HSE06 gives a vacancy–O defect pair (V(Si)–Oᵢ) in diamond cubic silicon (Fd3̄m) (charge +1, spin 1/2, about C2v symmetry, nucleus: Si with 4 Si at 2.35 to 2.38 Å, 3.63 Å from the atom with the most spin, mean of 2 alike) a Voronoi spin population of the atom of 0.014 electrons, a local s-channel spin population (PAW-sphere projection) of 0.002 electrons and a N_p↑ − N_p↓ in the atom's PAW sphere of 0.003 electrons. DD-PBE0 on HSE06 geometries predicts that a F–P defect pair (F(O)–P(Si)) in α-quartz silica (charge -1, spin 1/2, about C1 symmetry, nucleus: Si with 3 O at 1.67 to 1.71 Å, 1 F at 1.69 Å and 1 P at 2.47 Å, 2.47 Å from the atom with the most spin) (remark: this charge is never the stable one) has a Voronoi spin population of the atom of 0.257 electrons. r2SCAN on HSE06 geometries predicts that a substitutional Fe impurity at the Si site in β-silicon nitride (charge -2, spin 2, about Cs symmetry, nucleus: Si with 4 N at 1.65 to 1.76 Å, 3.02 Å from the atom with the most spin, mean of 2 alike) has a Voronoi spin population of the atom of 0.006 electrons. r2SCAN on HSE06 geometries predicts that the Mo interstitial in m-hafnia (charge -3, spin 1/2, about C1 symmetry, nucleus: Hf with 7 O at 2.06 to 2.34 Å and 1 Mo at 2.73 Å, 2.73 Å from the atom with the most spin) (remark: this charge is never the stable one) has a Voronoi spin population of the atom of 0.052 electrons. r2SCAN on HSE06 geometries gives Al on Si's site in 4H-SiC (P63mc) (4H polytype, charge 0, spin 1/2, on the hexagonal site of Si, about C1 symmetry, nucleus: C with 3 Si at 1.85 to 1.86 Å and 1 Al at 1.99 Å, 3.23 Å from the atom with the most spin) (remark: the cell is far too small for this state; sensitive to the k-mesh) a Voronoi spin population of the atom of 0.060 electrons.